According to rev-vdW-DF2, Ru(CH3) adsorbed on the Ru(0001) surface has a minimum Ru-Ru bond length between adsorbate and surface of 2.39 Å, an internal Ru-C bond length of the adsorbate of 2.05 Å and an internal C-H bond length of the adsorbate of 1.10 Å.